DFT results

When monoclinic Ge1 In2 Li2 Se6 [#9] is calculated with r²SCAN, the r2SCAN electronic dielectric constant is 5.87.

We ran r²SCAN on K2CS3·2H2O [P1] and found that its r2SCAN electronic dielectric constant is 2.92.

When ilmenite-type CuVO3 [#148] is calculated with r²SCAN, the r2SCAN electronic dielectric constant is 18.15.

When β-lithium orthotantalate [#15] is calculated with r²SCAN, the r2SCAN electronic dielectric constant is 3.55.